DFT results

PBEsol ΔSCF on r²SCAN+rVV10 geometries run on clean (001) face of HfO2 in the monoclinic phase, Cl atom (in BCl2; bonded to B, and to Hf of the surface) of reacted BCl3 (split into BCl2 (on Hf and O) and Cl (on Hf)), adsorption density 0.95 nm⁻² (remark: not checked against measurements; the surface is metastable, as it has a lower form; other products may be lower) finished: EB(Cl 2p3/2) − EB(Cl 2p3/2, Cl bonded to B in BCl3 gas) = -1.66 eV
a collision-limit estimate on PBE0-D3(BJ) run on gas-phase reaction SiHCl3 → SiCl3 + H (remark: not checked against measurements) finished: upper-bound log10 k(p→∞) at 200 °C, with k in s⁻¹ = -23.3, upper-bound log10 k(p→∞) at 300 °C, with k in s⁻¹ = -16.2, upper-bound log10 k(p→∞) at 400 °C, with k in s⁻¹ = -11.3
r2SCAN meta-GGA run on Cu (copper) (space group Fm-3m), (210) facet, 16.0 Å thick slab, relaxed (1×1) surface, cleaved between atomic layers 0.80 Å apart, Cu atom 1.43 Å below the topmost atom finished: vertical shift from the bulk lattice site (positive towards the vacuum) = 0.04 Å, displacement parallel to the surface from the ideal bulk site = 0.01 Å, q_Bader = 0.00 e, closest Cu–Cu separation = 2.432 Å
rev-vdW-DF2 run on Ru(C2H5)Cp(CO)2 adsorbed on Ru(0001) precovered with 5.0 C2H5 per nm², 1.59 nm² of surface per periodic cell (remark: the layer rearranges into a higher form than its reference, and a lower one may exist; the search may have missed a lower arrangement of the layer) finished: shortest bond between an Ru atom of the adsorbate and an Ru atom of the surface = 2.88 Å, shortest C-Ru distance (adsorbate C, surface Ru) = 2.12 Å, shortest O-Ru distance (adsorbate O, surface Ru) = 2.12 Å, longest Ru–C bond in the adsorbed species = 2.34 Å, longest C-C bond length in the adsorbate = 1.52 Å, longest C–O bond in the adsorbed species = 1.28 Å
harmonic transition-state theory on optB88-vdW//rev-vdW-DF2 run on cyclo[CH2CH2CH2CHCH]* → cyclo[CH2CH2CHCHCH]* + H* on Al/Ni-terminated NiAl(110) (remark: the same calculation in rev-vdW-DF2 missed its lab check on barriers) finished: log10 of the forward rate constant in s⁻¹ at 200 °C = 0.6, log10 of the forward rate constant in s⁻¹ at 300 °C = 2.5, log10 of the forward rate constant in s⁻¹ at 400 °C = 3.9, 300 °C reverse rate constant per site at unit coverages, log10(k/s⁻¹) = 7.8, log10 of the reaction probability per gas-surface collision at 300 °C = -8.7
r2SCAN meta-GGA run on (42-61) twin boundary in MoP with the WC structure (remark: not checked against measurements) finished: excess energy of the grain boundary per unit area = 1.818 J/m², excess volume per unit area = 0.30 Å
transition-state theory on rev-vdW-DF2//r²SCAN+rVV10 run on a-SiO2 (4.1 OH/nm²), reaction [C2H3O2]* + HfCp(NMe2)3 → NMe2* + [C2H3O2]Hf(C5H5)(NMe2)2 (HfCp(NMe2)3 = (cyclopentadienyl)tris(dimethylamido)hafnium) at a full inhibitor layer of acetic acid (bound by AcOH + OH* → C2H3O2* + H2O; 3.4 per nm²), 1.45 nm² surface unit cell, gas-phase pressure of 10 Pa (remark: not checked against measurements; an unconfirmed saddle; one patch of a glass that a learned potential made; the separated products may be too high; the slab has a lower form; with estimated vibrations) finished: log10 of the net rate per site in s⁻¹ at 150 °C, ignoring competing reactions = -11.6, log10 of the net rate per site in s⁻¹ at 250 °C, ignoring competing reactions = -10.3, log10 of the net rate per site in s⁻¹ at 350 °C, ignoring competing reactions = -9.5
rev-vdW-DF2 run on boron incorporated at one Al lattice site 1.1 Å beneath the Al3Ta(110) surface (Al-terminated) finished: perpendicular height of boron measured from the outermost atoms of the clean surface = -1.09 Å, off-centre displacement of the boron atom = 0.04 Å, shortest d(B–Ta) = 2.58 Å, shortest d(B–Al) = 2.66 Å, q_Bader(B) = -1.00 e, largest host-lattice atomic displacement u_max = 0.14 Å
HSE06 on r²SCAN+rVV10 geometries run on antipolar orthorhombic (Pbca) ZrO2 with Ce on 6.25% of the cation sites, with the dopants filling adjacent cation planes in turn, normal to the polar phase's c axis, stress-free, Zr30Ce2O64 cell (remark: not checked against measurements) finished: theoretical band gap Eg (counting any defect levels) = 4.10 eV
PBEsol ΔSCF on r²SCAN+rVV10 geometries run on pristine RuAl (110) facet, F atom (bonded to Ta; F-Ta 1.87 Å) of intact adsorbed TaF5, adsorption density 1.00 nm⁻² (remark: its lab check passed, but had no case like this) finished: binding energy of the F 1s photoemission line (zero at the Fermi level, calibrated using one measured line) = 684.78 eV
r²SCAN-D4//ωB97X-D3(BJ) run on the gas-phase ion-pair formation e⁻ + BHBr2 → BBr2⁺ + H⁻ + e⁻ (remark: not checked against measurements) finished: thermodynamic threshold (T = 0 K) = 10.73 eV
DD-r²SCAN run on wurtzite ZnO (space group P63mc), Pd on Zn's site, net spin 2 μB at charge +2 and 3 μB at charge +1 (remark: a lower electronic state was found; from an extrapolated curve; such values missed their lab check) finished: energy released on relaxing charge state +2 from the equilibrium geometry of charge state +1 to its own = 1.52 eV
DFT (PBEsol) run on polar o-HfO2 with 3.12% of the cations replaced by Ba and 1.56% of the O sites left vacant as compensation, (001) film under 0% biaxial strain, one quasirandom Hf31BaO63 supercell, lowest of the unconstrained polarization-reversal paths found, 32 f.u. reversed (remark: not checked against measurements) finished: barrier height for polarization switching = 34.5 meV per formula unit
r²SCAN+rVV10//rev-vdW-DF2 run on the reaction 8 Mo(s) + (CH3)2NNH2(g) → 2 Mo2C(s) + 2 Mo2N(s) + 4 H2(g) (remark: not checked against measurements) finished: ΔE_rxn (electronic) = -2.55 eV, reaction Gibbs energy at 200 °C with all gaseous species at partial pressures of 1 bar = -5.09 eV, reaction Gibbs energy at 300 °C with all gaseous species at partial pressures of 1 bar = -5.43 eV, reaction Gibbs energy at 400 °C with all gaseous species at partial pressures of 1 bar = -5.77 eV
PBEsol + Boltzmann transport with a constant mean free path run on C14 Laves phase BaNa2 (space group P63/mmc), structure optimized with r2SCAN (remark: not checked against measurements; a lower, magnetic state may exist) finished: transverse ordinary magnetoresistance Δρ/ρ0 (three-axis mean, B × mean free path = 100 T·nm) = 5.5 %, transverse ordinary magnetoresistance Δρ/ρ0 (three-axis mean, B × mean free path = 1000 T·nm) = 110 %, orbital Δρ/ρ (B ∥ I, three-axis average, Bℓ = 100 T nm) = 2.5 %, orbital Δρ/ρ (B ∥ I, three-axis average, Bℓ = 1000 T nm) = 28 %
HSE06 hybrid DFT run on c-silicon, carbon–carbon complex (C_i–C_i), charge -1, spin 1/2, about Cs symmetry, nucleus: Si with 4 Si at 2.32 to 2.36 Å, 3.43 Å from the atom with the most spin, mean of 2 alike finished: local spin population from Voronoi analysis = 0.030 electrons, local s-channel spin population (PAW-sphere projection) = 0.003 electrons, spin-up minus spin-down p occupation in the atom's PAW sphere = 0.012 electrons